r2SCAN meta-GGA gives Al1 Ga3 Sr2 [P-6m2, #187] a volume of 26 Å³/atom.